Computed values

compound & case & functional & remark & result \\
\hline
Mo at the coincidence interface of Rh(111) with N-terminated TiN(111) & one solute atom per 1.00 nm², matched at 16:13 surface cells, rotated by 13.9°, TiN strained by -0.4% and -0.4% & RPBE & not checked against measurements; an idealized interface, with no sites tried inside the TiN & E$_{seg}$ at the most favorable segregation site, relative to a substitutional site in bulk Rh (negative if bound) -0.47 eV \\
interfacial Zr in the Rh(111)/Ta-TaN(0001) coincidence interface (Ta-terminated TaN, WC structure type) & solute occupying the most open Rh site, one per 1.00 nm², surface cells matched 16:13, rotated by 13.9°, TaN strained 1.5% and 1.5% & DFT (r2SCAN) & not checked against measurements; an idealized interface, with no sites tried inside the TaN & E$_{seg}$ relative to a substitutional site in bulk Rh (negative if bound) 1.51 eV \\